DFT results

SCAN run on Pb5C4Ge (space group No. 160) finished: theoretical electronic band gap = 0.00 eV